DFT results

HSE06 gives tetragonal NaAgGa$_{2}$Se$_{4}$ (I$\bar{4}$, tetragonal) (remark: doubtful: the cell and its end members may not have kept one structure) a ΔE$_{mix}$ vs. I$\bar{4}$2d AgGaSe$_{2}$ and I$\bar{4}$2d NaGaSe$_{2}$ of 11.11 meV/atom.